Calculations on purple plague (AuAl2) (Fm-3m) (-1.5% biaxial strain in the (111) plane) with r2SCAN-L yield a DOS within ~0.2 eV of EF of 0.303 states/eV per atom, a Fermi velocity averaged over the Fermi surface of 10.53 10⁵ m/s, a strain energy Es of 3.966 meV atom⁻¹ and a mean in-plane stress σ∥ (positive = tensile) of -2.488 GPa.

With PET-OMat-S (machine-learned potential), we obtain for GaAl2P2Sb (I-4m2, tetragonal) a G_Hill of 37.07 GPa, a VRH Young's modulus of 93.59 GPa, an elastic stiffness constant C11 of 122.8 GPa, an elastic stiffness constant C12 of 24.91 GPa, an elastic stiffness constant C13 of 48.62 GPa and an elastic stiffness constant C33 of 101.1 GPa.